Simulation summary

With DD-PBE0 on HSE06 geometries, we obtain for a boron-on-nitrogen antisite defect next to a nitrogen-site vacancy in hexagonal BN (at the measured lattice, charge 0, spin 1/2, about Cs symmetry, nucleus: B with 2 N at 1.39 to 1.40 Å, 2.71 Å from the atom with the most spin) a ¹¹B isotropic HFCC of -7.16 MHz, a ¹¹B anisotropic hyperfine constant b (A∥ = a + 2b) of 0.62 MHz, a ¹¹B quadrupolar coupling constant C_Q of -4.57 MHz and a Voronoi spin population of the atom of 0.001 electrons.